First-principles data

We ran PBEsol on the (001) surface of RuCoAl (Cmcm) (10.6 Å film) and found that its work function is 4.8 eV.
When the (100) surface of ScPd7As2 (I4/mmm) (4.0 Å film) is calculated with HSE06, the work function is 4.4 eV.
When Te substituting for P (site 2 of 5) in a sheet of AsP5 (1 in 25) is calculated with LAK (remark: doubtful), the work function is 4.0 eV.
When a RuCo₃Ni₃(11-20) slab (R3m) (3.8 Å film) is calculated with PBEsol, the work function is 4.5 eV.
When the (001) surface of Nb5Se4 (I4/m) (5.1 Å film) is calculated with r²SCAN, the work function is 3.8 eV.
We ran r²SCAN on a Sc₃VRu₄(110) slab (P4/mmm) (6.6 Å film) and found that its work function is 4.3 eV.
We ran LDA on a CaYRh₂(110) slab (P4/mmm) (4.8 Å film) and found that its work function is 2.8 eV.
When a Hf₂Zr₃C₂N₃(110) slab (I4/mmm) (9.2 Å film) is calculated with r²SCAN, the work function is 2.5 eV.
When a Sr₂La₄Sn₃O₂(101) slab (I4/mmm) (14.5 Å film) is calculated with r²SCAN-L, the work function is 2.5 eV.
We ran HSE06 on the (11-20) surface of SrPdSb (P-6m2) (11.3 Å film) and found that its work function is 4.0 eV.
We ran r²SCAN on the (100) surface of Ru2CuAl6 (C2/m) (4.2 Å film) and found that its work function is 3.6 eV.
We ran HSE06 on a L12 Pt₃In(311) slab (3.6 Å film) and found that its work function is 4.8 eV.
We ran HSE06 on the (101) surface of Nb5Ir4Rh (P4/mmm) (11.2 Å film) and found that its work function is 4.1 eV.
When a Sc₇Co₂Se₂(010) slab (Imm2) (6.9 Å film) is calculated with LDA, the work function is 4.0 eV.
When a MgPtNiAl(110) slab (F-43m) (4.3 Å film) is calculated with r²SCAN, the work function is 4.1 eV.
We ran HSE06 on a TaWSi₄(110) slab (P4/mmm) (11.4 Å film) and found that its work function is 4.2 eV.